Simulation summary

| formula | system | functional | remark | CBM weight on Zn [%] | conduction band edge spin splitting (minority minus majority) [eV] |
|---|---|---|---|---|---|
| GaN (P63mc) with Zn on 6.25% of the Ga sites (2.7×10²¹ cm⁻³) | periodic array of neutral dopants, at the undoped r2SCAN lattice, no spin-orbit coupling | TASK on r2SCAN geometries | not checked against measurements | 1.3 | 0.014 |